Computed values

Formula & Case & Functional & Remark & Interatomic distance from the attacked Hf center to the leaving-group N [Å] & d(Hf–Cl) between the attacked atom and the Cl from the molecule [Å] & Cl–H distance (Cl from the molecule, H the transferred atom) [Å] & Distance d(N–H) between the leaving and transferred atoms [Å] \\
\hline
glassy Hf$_2$Si$_2$O$_5$N$_2$ & reaction Hf-N + HCl → Hf-Cl + H-N of one molecule with one Hf-N bond, product configuration for scission of one 2.41 Å bond selected as typical, originally with 5 O and 3 N on the attacked Hf and 2 Si and 2 Hf on the outgoing N, whose other bonds lay at 90°, 97° and 129° to it & r2SCAN+rVV10 & a learned potential made the glass; other bonds change too; the molecule falls apart with no barrier; the attacked bond doesn't fully break & 2.45 & 3.09 & 2.29 & 1.04 \\